Computed values

| Compound | System | Theory | Remark | Core-level Co 2p3/2 binding-energy shift (relative to the substrate's own line) [eV] |
|---|---|---|---|---|
| bare (0001)-oriented cobalt surface | surface Co atom (bonded to 9 Co, and to N of the adsorbate; 0.1 Å above the adsorbate-free surface's top heavy atom; one of 3 alike) beside the adsorbed product of the step Ti(NMe2)4 → Ti(NMe2)3* + NMe2*, 1.19 nm⁻² coverage | RPBE ΔSCF on r²SCAN+rVV10 geometries | its lab check passed, but had no case like this; the product may have lower forms; about the mean of a spin-split line | -0.09 |